## (MeCp)Ir(COD)-based thermal ALD of Ir on the Ir(111) substrate with H2O2 as the counter-reactant, doses: 10 Pa for 2 s then 100 Pa for 10 s, with 5 s purges, cod: 1,5-cyclooctadiene
a mean-field microkinetic model on rev-vdW-DF2 (worse than guessing on published processes) results
remark: this model missed its lab check; the model has no sink for the precursor's carbon, so any that stays limits growth; self-limited growth
net Ir gain per ALD cycle at a substrate temperature of 300 °C: 0.48 atoms/nm²

## polar Pca2₁ HfO2 containing Mn on 9.38% of cation sites together with compensating O-site vacancies on 4.69% of O sites, zero external stress, random alloy modelled by one Hf29Mn3O61 SQS
r²SCAN+rVV10 results
remark: the polar phase is strongly distorted
mean atomic charge of Mn from Bader analysis: 1.53 e
mean atomic charge of Hf from Bader analysis: 2.72 e
mean atomic charge of O from Bader analysis: -1.37 e

## SiO2(101) (α-cristobalite) with 4.9 F nm⁻², ligand transfer F* + SOCl2 → Cl* + SOFCl, which hands Cl to a top Si atom (originally bonded to 3 O and 1 F), surface area of 1.63 nm² per cell
transition-state theory on HSE06-D3(BJ)//r²SCAN+rVV10 results
remark: r2SCAN+rVV10 missed its lab check on barriers
log10 r (r in s⁻¹ per free site) from the gas phase at 1 Torr, 150 °C: -25.7
log10 r (r in s⁻¹ per free site) from the gas phase at 1 Torr, 250 °C: -20.6
log10 r (r in s⁻¹ per free site) from the gas phase at 1 Torr, 350 °C: -17.1
log10 of the rate coefficient in s⁻¹ for crossing the activation barrier from the adsorbed state, 150 °C: -18.2
log10 of the rate coefficient in s⁻¹ for crossing the activation barrier from the adsorbed state, 250 °C: -12.4
log10 of the rate coefficient in s⁻¹ for crossing the activation barrier from the adsorbed state, 350 °C: -8.5

## gas-phase dissociative electron attachment e⁻ + SiF2(NEtMe) → SiF(NEtMe) + F⁻
CCSD(T)//ωB97X-D3(BJ) results
remark: not checked against measurements
thermochemical reaction threshold ΔE(0 K): 1.11 eV

## restructured amorphous InGaZnO4 bearing OH groups, of which 3.4 per nm² have been replaced with bromine, reaction OH(surface) + HBr(g) → Br(surface) + H2O(g), surface area of 1.16 nm² per cell
HSE06//r²SCAN+rVV10 results
remark: not checked against measurements; a rebuilt layer, which a real surface needn't reach; one patch of a glass that a learned potential made
cumulative average reaction energy up to this coverage, starting from zero: -0.83 eV
coverage-averaged reaction energy, 1.7 nm⁻² → this coverage: -0.71 eV

## V_O–S complex near the a-HfO2/a-In2O3 interface, at a depth of 0.6 Å in amorphous In2O3 from interface 1
HISS results
remark: one site in one model; not checked against measurements
dissociation energy for release of a free S atom, defect charge q = 0 in both initial and final states: 3.41 eV
energy required to remove the S atom to a free atom, with the Fermi level at the CBM of amorphous In2O3: 3.41 eV

## O2 molecule at an interstitial site in amorphous InGaZnO with an In:Ga:Zn ratio of 2:3:1, charge 0, as a triplet O2 molecule, with O bonded to In at 2.53 Å, and O bonded to no metal
DFT-r2SCAN results
remark: a learned potential made the glass
length of the O-O bond: 1.208 angstrom
highest harmonic frequency from a partial Hessian of the defect atoms only: 1562 1/cm
average Bader charge of those O atoms: -0.05 e

## Ge(111) with one Cl on each top Ge atom, etch step H(g) → H (on its neighbour Ge), with none of the surface's bonds parted (the first reaction of H• near the Ge-Ge back bond of (*Ge)3GeCl), surface area of 1.25 nm² per cell
r²SCAN+rVV10 results
remark: not checked against measurements
adsorption energy E_ads prior to reaction, with negative values for exothermic adsorption: -0.06 eV
reaction energy from the separated reactants to the product: -0.41 eV